First-principles data

Task: estimate the rev-vdW-DF2 result for an adatom of N on free-standing monolayer 2H-MoS2.
Answer: stable charge state at midgap Fermi level 0.00 e

Q: What does HSE06 give for a single Se atom adsorbed on a free-standing 2H-WSe2 monolayer at +4% biaxial strain?
A: The stable charge state at midgap Fermi level is 0.00 e and the unique stable charge state is 0.00 e.

Task: estimate the dielectric-dependent range-separated hybrid r²SCAN result for vanadium on W's site beside C on S's site in free-standing monolayer 2H-WS2 (remark: a charge is only barely stable).
Answer: stable charge state at midgap Fermi level -1 e, maximum stable charge state 1 e and lower limit of the stable charge-state range -2 e